Ta2VPt intermetallic (space group P4/mmm, #123) was studied in rev-vdW-DF2, where its average volume per atom equals 16.1 Å3/atom. Al6As3GaSb4 (space group R3m, #160) was studied in DFT (PBEsol), where its average volume per atom equals 26.3 Å3/atom.